Simulation summary

Compound & Symmetry & Functional & Remark & Mixing energy relative to HfC and NbC in the Fm$\bar{3}$m structure [meV atom⁻¹] \\
\hline
HfNb3C4 & Pm-3m & GGA-PBEsol & doubtful & -10.80 \\